Crystal & Case & Theory & Remark & Energy of reaction to the adsorbed products, desorption energy not included [eV] & Reaction energy with the product kept adsorbed in its lowest-energy geometry found [eV] \\
\hline
Re(0001) with 5.7 Cl per nm² on its terrace & etch step *ReCl3 + *Cl → ReCl4(g) (the Re is an adatom, and takes Cl from the terrace), 1.05 nm² cell & r2SCAN+rVV10 & not checked against measurements & 0.00 & -0.39 \\